DFT results

formula	symmetry	system	method	remark	result
quartz (silicon dioxide)	P3₂21, #154	interstitial H atom complexed with a vacant Si site, charge -3, C1 symmetry	RPBE at r2SCAN's lattice	may depend on the cell's size and k-points	H–O bond length at the defect 1.060 Å; H···A distance (A = nearest acceptor faced by the defect H, here O) 1.441 Å
InGaZnO4	P2/m	interstitial F next to interstitial H, Ga and Zn ordered in rows, charge 0, C1 symmetry	DFT-r2SCAN	-	length of the H–O bond at the defect center in a supercell of 84 lattice sites with single-k-point sampling 0.968 Å; hydrogen–fluorine contact distance to the closest acceptor in front of the defect's H (supercell of 84 sites, single-k-point sampling) 2.026 Å; length of the F–Ga bond at the defect center in a supercell of 84 lattice sites with single-k-point sampling 1.928 Å; total magnetic moment (spin contribution) 0 μ_B
zircon-type hafnium orthosilicate	-	interstitial H atom complexed with Ti at the Hf position, charge +1, C1 symmetry	PBEsol at r2SCAN's lattice	-	H–O bond length at the defect 1.009 Å; H···A distance (A = nearest acceptor faced by the defect H, here O) 1.924 Å
wurtzite zinc(II) oxide	-	interstitial H atom complexed with Li at the Zn position, charge 0, C3v symmetry	DFT-r2SCAN	-	H–O bond length at the defect 0.966 Å; H···A distance (A = nearest acceptor faced by the defect H, here O) 2.588 Å; average Li–O bond length over 3 bonds to the defect Li 1.873 Å; total magnetic moment (spin contribution) 0 μ_B